WMoS4 in No. 174 | r2SCAN+rVV10 | volume: 18.9 Å³/atom
lithium metavanadate in No. 161 | HSEsol | volume: 9.2 Å³/atom
MnPd3O8 in No. 166 | HSE06 | volume: 12.3 Å³/atom
Ti5WO13 in P21/c | HSE06 | volume: 10.6 Å³/atom